With RPBE at r2SCAN's lattice, we obtain for a defect pair of a H interstitial defect and a H interstitial defect in hafnium orthosilicate (space group I4₁/amd) (charge state -2, C2 symmetry) a 2nd-shortest H-Si bond distance at the defect site of 1.572 angstrom and a minimum H-Si bond distance at the defect site of 1.572 angstrom.